First-principles data

Within r²SCAN, an In atom (bonded to 4 O; 3.91 Å from the defect) at interstitial H (charge -1; as a hydroxyl; nearest metals Zn at 2.4 Å, Zn at 2.6 Å, Ga at 2.7 Å, In at 2.8 Å and In at 2.8 Å) in In-Ga-Zn oxide (amorphous, 4:2:3 metal atomic ratio) (remark: such values missed their lab check, which had only other elements; a learned potential made the glass; metals trap two of the electrons, and in HSE06 such forms are almost never as stable as charge +1) is found to have a C_Q (e²qQ/h) of ¹¹⁵In of -300 MHz and an EFG asymmetry parameter η of 0.84. Ga-site Pt in α-gallium nitride was studied in r²SCAN, where its Bader charge on Pt for defect charge state q = +3 equals 1.19 e, its Bader charge on Pt for defect charge state q = +2 equals 1.04 e, its Bader charge on Pt for defect charge state q = +1 equals 0.89 e, its Bader charge on Pt for defect charge state q = 0 equals 0.71 e, its Bader charge on Pt for defect charge state q = -1 equals 0.41 e and its Bader charge on Pt for defect charge state q = -2 equals 0.09 e. A Zn atom (bonded to 4 O; 2.45 Å from the defect) at interstitial H (charge +1; as a hydroxyl; nearest metals Zn at 2.5 Å, In at 2.7 Å, Ga at 3.2 Å, Ga at 3.4 Å and Zn at 3.5 Å) in low-density non-crystalline InGaZnO4 (mass density 5.24 g/cm³) was studied in HSE06 on r2SCAN geometries (remark: such values missed their lab check; a learned potential made the glass), where its C_Q(⁶⁷Zn) equals 20.8 MHz. Within ωB97M-V//ωB97X-D3(BJ), gaseous WF6(SMe2) (name: (dimethyl sulfide)hexafluorotungsten) is found to have an E_cation(relaxed, weakly bound fragments) − E_cation(neutral geometry) of -1.91 eV and a negative of the anion's reorganization energy from the neutral geometry (anion fragments into a loose complex) of -1.19 eV.